Computed values

When defect chalcopyrite zinc aluminum telluride is calculated with r2SCAN meta-GGA, the volume is 31.0 Å³/atom.
When CsKZn2P2 (space group No. 164) is calculated with r2SCAN meta-GGA, the mean electron effective mass is 0.43 m_e.
When MnCu2SiS4 (space group No. 31) is calculated with r2SCAN+rVV10, the net magnetic moment is 0.62 μB/atom.
We ran DFT (PBEsol) on ScAlSi2O7 (space group No. 5) (on the lattice of LuAlSi2O7) and found that its static dielectric constant is 12.4.
When Na4BaP2 (space group R-3m) is calculated with PET-OMat-S+D3(BJ) (machine-learned potential), the shear modulus (Hill average) is 21.34 GPa, the Young's modulus (Hill average) is 52.31 GPa, the elastic constant C11 is 69.95 GPa, the elastic constant C12 is 20.86 GPa, the elastic constant C13 is 14.32 GPa and the elastic constant C33 is 51.85 GPa.
When ordered In0.8Ga0.2P (space group No. 160) (on the lattice of In4GaAs5) is calculated with HISS, the calculated smallest direct gap is 1.059 eV. Experimentally, unstrained In0.8Ga0.2P (alloy, F-43m) has a band gap of 1.54 eV (single crystal, 300 K, direct, absorption).
When YScO3 (space group Imma) (at 5 GPa) is calculated with r2SCAN meta-GGA, the longest distance from Sc to its first shell of neighbours is 2.129 Å and the change in volume is -2.847 %.
When Na2CuRhCl6 (space group R3) is calculated with HSE06 hybrid DFT, the lowest optical phonon at the zone centre (negative if imaginary) is 63.43 cm⁻¹.
We ran PET-MAD-S 1.6 (machine-learned potential) on Hf6SeS5 (space group No. 189) and found that its volume is 17.3 Å³/atom.
When ScTiAg4 (space group P4/mmm) is calculated with AM05, the density of states within about 0.4 eV of the Fermi level is 0.552 states/eV per atom, the spin polarisation near the Fermi level is 9.11 % and the largest spin moment on one atom is 0.389 μB.
When ordered Ta0.75Nb0.25As (space group No. 5) is calculated with HSE06 hybrid DFT, the formation energy is -0.77 eV/atom.
We ran DFT (PBEsol) on CuRhPt4Al6 (space group No. 139) and found that its bulk modulus is 160 GPa.
We ran DFT (PBEsol) on YHfGa6 (space group No. 123) and found that its calculated band gap is 0.00 eV.
We ran rVV10 on SrBi2O4 (space group No. 12) (-2% uniaxial strain along [001]) and found that its energy relative to the unstrained cell is 0.715 meV/atom and its uniaxial stress, positive in tension is -0.632 GPa.
When Y2VFeO2Se4 (space group No. 12) is calculated with AM05, the density of states within about 0.4 eV of the Fermi level is 0.707 states/eV per atom, the spin polarisation near the Fermi level is -0.77 % and the largest spin moment on one atom is 1.656 μB.
We ran r2SCAN+D3(BJ)-ATM on Al6PAs5 (space group No. 21) and found that its calculated band gap is 1.72 eV.